Within r²SCAN, CeRu5Al4 (space group C2/m) is found to have an atomic volume of 14.5 Å3/atom.

Within PBE, tetragonal AgVO3 (space group I-4) is found to have a calculated band-gap energy of 2.16 eV.

Within r²SCAN+U, O3-NaTiO2 (space group R-3m) is found to have a ρ_calc of 3.87 g cm⁻³ and a decomposition energy ΔE_d (compound minus competing phases) of -45 meV per atom.

Within r²SCAN, tetragonal Cs2CuAgC4 (space group I4/mmm) is found to have a net spin moment of 0.00 μB/atom.

Within r²SCAN, Na2RuTeO6 (space group R3) is found to have a ρ_calc of 4.88 g cm⁻³, a decomposition energy ΔE_d (compound minus competing phases) of -10 meV per atom and a cohesive energy E_c of 4.24 eV per atom.

petedunnite (CaZnSi2O6) (space group C2/c) was studied in r²SCAN, where its calculated smallest direct band-gap energy E_g,dir equals 5.07 eV.

CuGaO3 (space group R-3) was studied in r²SCAN+rVV10, where its ΔE_f equals -1.34 eV per atom.

Within r²SCAN, tetragonal LiCoCrO4 (space group P41) is found to have a net spin moment of 0.29 μB/atom.

La2Pt2Sn (space group P4/mbm) was studied in r²SCAN, where its net spin moment equals 0.00 μB/atom.

KCrTe2 (space group R3m) was studied in HSE06, where its calculated smallest direct band-gap energy E_g,dir equals 1.44 eV.

Within r²SCAN, orthorhombic U2B3C2 (space group Cmmm) (remark: the crystal is unstable) is found to have an energy released on reaction with ice of 3.12 eV per molecule.

trigonal RaTaCl7 (space group P312) was studied in PBE, where its atomic volume equals 39.2 Å3/atom.

trigonal Mg3As2Cl12 (space group P3) was studied in r²SCAN+rVV10, where its ρ_calc equals 2.45 g cm⁻³, its decomposition energy ΔE_d (compound minus competing phases) equals 19 meV per atom and its cohesive energy E_c equals 3.19 eV per atom.

Na2TlLuO4 (space group P2/m) was studied in r²SCAN, where its ρ_calc equals 7.66 g cm⁻³, its decomposition energy ΔE_d (compound minus competing phases) equals 21 meV per atom and its cohesive energy E_c equals 4.61 eV per atom.

orthorhombic CoMnS2 (space group Pmc21) was studied in r²SCAN, where its ρ_calc equals 3.76 g cm⁻³, its decomposition energy ΔE_d (compound minus competing phases) equals 24 meV per atom and its cohesive energy E_c equals 4.26 eV per atom.

Within HSE06, Sr2MgGe2O7 melilite is found to have a calculated smallest direct band-gap energy E_g,dir of 5.54 eV.

Within r²SCAN, orthorhombic VRe5B3 (space group C222) is found to have a bulk modulus B_0 of 380 GPa.

hexagonal LiGeP (space group P63mc) was studied in rev-vdW-DF2, where its atomic volume equals 19.0 Å3/atom.

Within r²SCAN+rVV10, Bi3RuI2 (space group C2/m) is found to have a ρ_calc of 8.42 g cm⁻³, a cohesive energy E_c of 3.07 eV per atom and a DOS(E_F) of 0.185 per eV per atom.

tetragonal BeZrN2 (space group I-42d) was studied in r²SCAN, where its atomic volume equals 10.1 Å3/atom.

FeSiF6 (space group P-1) was studied in r²SCAN+U (remark: the magnetic order is undecided), where its maximum on-site magnetic moment equals 3.52 Bohr magnetons, its μ_0M_s equals 0.00 T and its magnetic energy difference ΔE = E_other − E_FM (lowest-energy other order) equals 0.0 meV per magnetic atom.

Within r²SCAN+U, orthorhombic MnFeO3 (space group Pna21) is found to have a calculated smallest direct band-gap energy E_g,dir of 0.70 eV.

Within r²SCAN+U, orthorhombic La2Mn2O5 (space group Cmcm) is found to have a ΔE_f of -2.83 eV per atom.

Within PBE, Ar2NaSbF6 (space group Fm-3m) is found to have a calculated smallest direct band-gap energy E_g,dir of 4.93 eV.

cubic LiCaH3 (space group Pm-3m) was studied in a fit to the RPA's screening (on r²SCAN's bands), where its inverse screening radius equals 1.26 Å⁻¹.

tetragonal HfNF (space group P4/nmm) was studied in PBE, where its net spin moment equals 0.00 μB/atom.

Within r²SCAN+rVV10, tetragonal HgSeS2 (space group P-421m) is found to have a ΔE_f of 0.04 eV per atom.

Within PBE, monoclinic TlTeS2 (space group C2) is found to have a ρ_calc of 5.76 g cm⁻³, a decomposition energy ΔE_d (compound minus competing phases) of 25 meV per atom and a cohesive energy E_c of 2.77 eV per atom.

Within PBEsol+U+V (U and V by linear response), NiFe2TiO6 (space group R3) (element: Fe) is found to have a largest magnetic moment on any atom calculated with PBEsol+U+V of 3.89 Bohr magnetons.

Within r²SCAN+U, orthorhombic FeF2 (space group Pbcn) is found to have a calculated band-gap energy of 2.78 eV.

Within rev-vdW-DF2, monoclinic NbSe2Br2 (space group C2/m) is found to have a ρ_calc of 5.31 g cm⁻³ and a decomposition energy ΔE_d (compound minus competing phases) of -14 meV per atom.

Within r²SCAN, KEuCr2O6 (space group P4/mmm) is found to have a ρ_calc of 5.97 g cm⁻³, a decomposition energy ΔE_d (compound minus competing phases) of 123 meV per atom, a cohesive energy E_c of 5.11 eV per atom and a DOS(E_F) of 0.36 per eV per atom.